Calculated properties

Calculations on Al1 S8 W4 [F-43m] with r2SCAN meta-GGA yield a distance between the nearest aluminum and sulfur atoms of 2.27 Å and a distance between the nearest tungsten and sulfur atoms of 2.35 Å.

With r2SCAN meta-GGA, we obtain for MgPd2Cu2 [C2/m] a nearest-neighbour spacing d(Cu–Cu) of 2.51 Å, a distance between the nearest palladium and copper atoms of 2.62 Å and a distance between the nearest magnesium and palladium atoms of 2.65 Å.

Calculations on K1 O4 P1 Tl2 [Pmn2_1] with r2SCAN+rVV10 yield a distance between the nearest phosphorus and oxygen atoms of 1.54 Å, a distance between the nearest thallium and oxygen atoms of 2.42 Å and a distance between the nearest potassium and oxygen atoms of 2.61 Å.

Calculations on Co1 Hf2 Mn1 [P4/mmm] with r2SCAN meta-GGA yield a distance between the nearest hafnium and manganese atoms of 2.71 Å and a distance between the nearest hafnium and cobalt atoms of 2.74 Å.

Calculations on Bi3 O14 P3 [C2] with r2SCAN meta-GGA yield a nearest-neighbour spacing d(O–O) of 1.21 Å, a distance between the nearest phosphorus and oxygen atoms of 1.54 Å and a distance between the nearest bismuth and oxygen atoms of 2.22 Å.

With r2SCAN+rVV10, we obtain for K3 Np1 S8 Sm3 [R-3m] a distance between the nearest neptunium and sulfur atoms of 2.71 Å, a distance between the nearest samarium and sulfur atoms of 2.80 Å and a distance between the nearest potassium and sulfur atoms of 3.19 Å.

Calculations on Bi1 Cr1 O4 [Fddd] with r2SCAN+U yield a distance between the nearest chromium and oxygen atoms of 1.70 Å and a distance between the nearest bismuth and oxygen atoms of 2.40 Å.

With r2SCAN meta-GGA, we obtain for TaFe3B2 [P6/mmm] a distance between the nearest iron and boron atoms of 2.10 Å and a distance between the nearest tantalum and boron atoms of 2.71 Å.

Calculations on Co1 Dy3 Ga1 S7 [P6_3] with r2SCAN meta-GGA yield a distance between the nearest gallium and sulfur atoms of 2.24 Å, a distance between the nearest cobalt and sulfur atoms of 2.44 Å and a distance between the nearest dysprosium and sulfur atoms of 2.74 Å.

With r2SCAN+rVV10, we obtain for Y4BiP2 [Cmcm] a distance between the nearest yttrium and phosphorus atoms of 2.72 Å and a distance between the nearest yttrium and bismuth atoms of 3.09 Å.

With r2SCAN meta-GGA, we obtain for Mg2 Zr1 [I4/mmm] a nearest-neighbour spacing d(Mg–Mg) of 3.12 Å and a distance between the nearest magnesium and zirconium atoms of 3.16 Å.

Calculations on Mg3Pd4Ga [I4/mmm] with r2SCAN meta-GGA yield a distance between the nearest magnesium and palladium atoms of 2.67 Å and a distance between the nearest palladium and gallium atoms of 2.67 Å.

Calculations on Sc4InBiO [Cmcm] with r2SCAN meta-GGA yield a distance between the nearest scandium and oxygen atoms of 2.17 Å, a distance between the nearest scandium and indium atoms of 2.99 Å and a distance between the nearest scandium and bismuth atoms of 3.02 Å.

With r2SCAN+rVV10, we obtain for Al1 Cs1 H1 [R-3m] a distance between the nearest aluminum and hydrogen atoms of 1.71 Å and a distance between the nearest cesium and hydrogen atoms of 2.89 Å.

With r2SCAN meta-GGA, we obtain for Au1 La1 Zn3 [Cmcm] a nearest-neighbour spacing d(Zn–Zn) of 2.53 Å, a distance between the nearest gold and zinc atoms of 2.56 Å and a distance between the nearest lanthanum and gold atoms of 3.24 Å.

With r2SCAN+rVV10, we obtain for K3 Se8 U3 V1 [R-3m] a distance between the nearest vanadium and selenium atoms of 2.73 Å, a distance between the nearest uranium and selenium atoms of 2.86 Å and a distance between the nearest potassium and selenium atoms of 3.25 Å.

Calculations on C8H6BrN3S [P2_1/c] with r2SCAN+rVV10 yield a distance between the nearest hydrogen and nitrogen atoms of 1.02 Å, a distance between the nearest carbon and hydrogen atoms of 1.08 Å, a distance between the nearest carbon and nitrogen atoms of 1.30 Å, a nearest-neighbour spacing d(C–C) of 1.38 Å, a distance between the nearest carbon and sulfur atoms of 1.74 Å and a distance between the nearest carbon and bromine atoms of 1.90 Å.

Calculations on C3 Nb2 Sn3 V4 [C2/c] with r2SCAN meta-GGA yield a distance between the nearest vanadium and carbon atoms of 2.06 Å, a distance between the nearest niobium and carbon atoms of 2.15 Å and a distance between the nearest vanadium and tin atoms of 2.90 Å.

Calculations on VRhSi [Pnma] with r2SCAN meta-GGA yield a distance between the nearest rhodium and silicon atoms of 2.36 Å and a distance between the nearest vanadium and silicon atoms of 2.59 Å.

Calculations on As2 Na2 Si1 [Ibam] with r2SCAN meta-GGA yield a distance between the nearest silicon and arsenic atoms of 2.37 Å and a distance between the nearest sodium and arsenic atoms of 2.97 Å.

Calculations on La1 P2 Pd2 Sr1 [P-3m1] with r2SCAN meta-GGA yield a distance between the nearest palladium and phosphorus atoms of 2.43 Å, a distance between the nearest lanthanum and phosphorus atoms of 3.15 Å and a distance between the nearest strontium and palladium atoms of 3.24 Å.

With r2SCAN meta-GGA, we obtain for Au6 Cu5 Ni1 [Immm] a distance between the nearest copper and gold atoms of 2.66 Å and a distance between the nearest nickel and gold atoms of 2.67 Å.

With r2SCAN meta-GGA, we obtain for Ga1 La1 Ru1 [Pnma] a distance between the nearest ruthenium and gallium atoms of 2.56 Å and a distance between the nearest lanthanum and ruthenium atoms of 2.85 Å.

Calculations on B2 Mo1 V1 [Pmc2_1] with r2SCAN meta-GGA yield a nearest-neighbour spacing d(B–B) of 1.82 Å, a distance between the nearest vanadium and boron atoms of 2.25 Å and a distance between the nearest molybdenum and boron atoms of 2.28 Å.

Calculations on i-MAX Sc2V4Al3C3 [C2/c] with r2SCAN meta-GGA yield a distance between the nearest vanadium and carbon atoms of 1.99 Å, a distance between the nearest scandium and carbon atoms of 2.31 Å and a nearest-neighbour spacing d(Al–Al) of 2.64 Å.

With r2SCAN meta-GGA, we obtain for Ti1 V1 Zn1 [P2_1/m] a nearest-neighbour spacing d(V–V) of 2.53 Å, a nearest-neighbour spacing d(Zn–Zn) of 2.55 Å and a distance between the nearest titanium and vanadium atoms of 2.65 Å.

Calculations on At1 Cd1 Po1 [C2/m] with r2SCAN+rVV10 yield a distance between the nearest cadmium and polonium atoms of 2.90 Å and a distance between the nearest cadmium and astatine atoms of 2.94 Å.

Calculations on Sn2SbSe [P4mm] with r2SCAN+rVV10 yield a distance between the nearest tin and selenium atoms of 2.73 Å and a distance between the nearest tin and antimony atoms of 3.02 Å.

Calculations on ScPd6In8 [R-3] with r2SCAN meta-GGA yield a distance between the nearest palladium and indium atoms of 2.74 Å and a distance between the nearest scandium and palladium atoms of 2.75 Å.

Calculations on Ni4 Zn3 [R-3] with r2SCAN meta-GGA yield a distance between the nearest nickel and zinc atoms of 2.43 Å and a nearest-neighbour spacing d(Ni–Ni) of 2.45 Å.

With r2SCAN meta-GGA, we obtain for Mg3Rh2Si [Fd-3m] a distance between the nearest rhodium and silicon atoms of 2.52 Å and a distance between the nearest magnesium and rhodium atoms of 2.71 Å.

Calculations on Ac1 O6 Sb1 Sr2 [P2_1/c] with r2SCAN meta-GGA yield a distance between the nearest antimony and oxygen atoms of 2.00 Å, a distance between the nearest actinium and oxygen atoms of 2.43 Å and a distance between the nearest strontium and oxygen atoms of 2.52 Å.